r2SCAN meta-GGA gives the (10-11) face of Sn3Zr5N in #193 (outermost layer a half layer of ZrSn, subsurface ZrSn and Zr) a direction-averaged surface stress (tensile positive) of 1.2 N/m.
r2SCAN meta-GGA predicts that the (10-11) face of RuMgLa2O6 in #148 (outermost layer a half layer of Ru, subsurface O) has a direction-averaged surface stress (tensile positive) of -0.5 N/m.
r2SCAN meta-GGA predicts that the (001) face of SnLi2F6 in #136 (outermost layer LiF2, subsurface SnF2) has a direction-averaged surface stress (tensile positive) of 0.0 N/m.
r2SCAN+rVV10 predicts that the (110) face of HfSe3 in #63 (outermost layer Se, subsurface Se and Hf) has a direction-averaged surface stress (tensile positive) of 0.2 N/m.
r2SCAN meta-GGA predicts that the (011) face of alpha-PbO2-type ZnF2 (outermost layer F, subsurface Zn) has a direction-averaged surface stress (tensile positive) of 0.2 N/m.
r2SCAN+rVV10 gives the (100) face of Ba4O3 in #215 (outermost layer a half layer of O, subsurface 2 Ba) a direction-averaged surface stress (tensile positive) of -0.4 N/m.
r2SCAN meta-GGA predicts that the (100) surface of CuTe2 in Pa-3 (ending in Te over Cu) has a direction-averaged surface stress (tensile positive) of 1.4 N/m.
r2SCAN meta-GGA gives the (001) surface of Zr3C2O in C2/m (ending in half a plane of CO2 over 3 Zr) a direction-averaged surface stress (tensile positive) of -0.6 N/m.